crystal; space group; theory; remark; ω_max(Γ) [1/cm]
delafossite AuAlO2; R-3m; PBEsol+U+D3; without LO-TO splitting; 717